Simulation summary

| Crystal | Space group | Case | Functional | Result |
|---|---|---|---|---|
| Mg8AgLu2LiS12 | C2 | element: Ag | r2SCAN, harmonic | lowest optical phonon at Γ (negative if imaginary) by r2SCAN 59 cm⁻¹; highest phonon at Γ without the LO shift by r2SCAN 392 cm⁻¹; lowest phonon among the waves that double the cell (negative if imaginary) by r2SCAN 43 cm⁻¹; most imaginary phonon (negative, or 0 if there is none) by r2SCAN 0 cm⁻¹; top of the phonon spectrum by r2SCAN 393 cm⁻¹; mean phonon frequency by r2SCAN 207 cm⁻¹ |
| calcium peroxide | I41/acd | - | r2SCAN+rVV10 | bulk modulus 105 GPa |
| TiCuON | R3m | - | HSE06 | theoretical least direct gap 2.42 eV |
| ScTe | P63/mmc | - | the Boltzmann equation for a metal (on r2SCAN's electron-phonon coupling, with PBEsol's spin-orbit correction) | mean free path of electrons at 300 K in r2SCAN, with any correction for spin-orbit coupling 4.2 nm; phonon-limited resistivity at 300 K in r2SCAN, with any correction for spin-orbit coupling 85.53 μΩ cm; resistivity at 300 K of a square wire 8 nm wide in r2SCAN, with any correction for spin-orbit coupling 95.2 μΩ cm; Drude lifetime of the electrons at 300 K 11.6 fs; ratio of the highest to the lowest resistivity by direction in r2SCAN, with any correction for spin-orbit coupling 2.07; phonon-limited resistivity at 300 K along the best direction in r2SCAN, with any correction for spin-orbit coupling 70.78 μΩ cm |
| TiScB4 | Pmmm | - | r²SCAN | net moment 0.00 μB per atom |
| Au2S | Pn-3m | (110) surface | r²SCAN | ionization potential 5.94 eV |
| Hf3Se4 | P63/mmc | - | r2SCAN+rVV10 | volume 21.3 Å³ per atom |
| BiLaO2S | Cmcm | - | Meep, on r2SCAN with the gap of HSE06 | efficiency of a flat lens's zone at 633 nm 67 % |
| AlZn2AgO4 (1 0 1) | I-42m | - | r²SCAN | ionization potential 5.81 eV |
| Nb4CaNa2O8 | P2/c | - | HSE06 | volume 11.6 Å³ per atom |
| W3Mg2O8 | P63mc | - | r²SCAN | density 8.42 g/cm³; energy above competing phases 25 meV/atom; cohesive energy 6.28 eV/atom |
| Ta16Ti3ZrN24 (11-20) | P312 | - | r²SCAN | surface energy 2.40 J/m² |
| SnPbSe4 | P4122 | temperature: 300 | Boltzmann equation in PET-MAD, on a structure that the potential relaxed and DFT didn't | share of the lattice thermal conductivity that is tunnelling between modes at 300 K by the Boltzmann equation in a learned potential 14.00 %; share of the heat-carrying phonons' scattering that is by four-phonon collisions at 300 K by the Boltzmann equation in a learned potential 6.0 %; free path beyond which half of the heat is carried at 300 K by the Boltzmann equation in a learned potential 51.3 nm; lattice thermal conductivity along a at 300 K by the Boltzmann equation in a learned potential 1.53 W/(m K); lattice thermal conductivity along b at 300 K by the Boltzmann equation in a learned potential 1.53 W/(m K); lattice thermal conductivity along c at 300 K by the Boltzmann equation in a learned potential 1.74 W/(m K) |
| LaBi3Te6 | C2/m | (131) surface | r²SCAN | surface energy 0.25 J/m² |
| HfScN2 | P63/mmc | - | r²SCAN | ratio of the second-greatest to the greatest of the three principal plasma energies 0.94; share of sunlight that a flat surface absorbs 51 %; transmittance of daylight through a film 10 nm thick 65 %; plasmonic quality −ε1/ε2 at 633 nm 0.66; reflectance at 633 nm 51 %; contrast of the reflectance between polarisations at 633 nm 23 points |
| ordered In0.4Al0.6Sb | I-4m2 | - | r2SCAN+rVV10 | density 4.88 g/cm³; energy above competing phases 8 meV/atom; cohesive energy 3.27 eV/atom |